Calculated properties

- Co4NiSi9W in R3m, [1-100] axis strained uniaxially by -3.6%: DFT-PBEsol volume per atom 12.7 Å³/atom